Crystal & Method & Remark & Adatom-surface atom exchange rate per path at 25 °C [s⁻¹] & Adatom-surface atom exchange rate per path at 100 °C [s⁻¹] & Adatom-surface atom exchange rate per path at 250 °C [s⁻¹] & Adatom-surface atom exchange rate per path at 400 °C [s⁻¹] \\
\hline
a single Mg adatom on Cu(110) & transition-state theory on PBEsol with r2SCAN+rVV10's prefactor & the same calculation in r2SCAN+rVV10 missed its lab check on barriers; the prefactor is assumed, and may be tenfold off & 6.7e+06 & 9e+07 & 1.7e+09 & 8.9e+09 \\